Within r2SCAN+U, monoclinic O48 Ru1 Ti23 (Cm) (element: O) is found to have a surface V_O formation energy of 4.36 eV.

Within r2SCAN, Na13Nb4O17 (P-1) (element: O, face: (1 0 1)) is found to have a surface V_O formation energy of 0.00 eV.

MnP2O7 (P21) (element: O) was studied in r2SCAN+U, where its surface V_O formation energy equals 0.40 eV.

monoclinic Li2 Mn1 O12 W3 (P2/c) (element: O, u: Mn 0.7) was studied in r2SCAN+U with 0.7 eV on Mn, where its surface V_O formation energy equals 0.67 eV.

Within r2SCAN+U, rhombohedral O12 Ti1 V4 (R3̄) (element: O) is found to have a surface V_O formation energy of 1.55 eV.

triclinic Bi1 Nb3 O10 (P1̄) (element: O) was studied in r2SCAN, where its surface V_O formation energy equals -0.53 eV.

Within r2SCAN+U, CuVO4 (C2/c) (element: O, face: (0 1 1)) is found to have a surface V_O formation energy of -1.71 eV.

Within r2SCAN+U, Ag2MoO5 (P-1) (element: O, face: (0 1 0)) is found to have a surface V_O formation energy of -0.29 eV.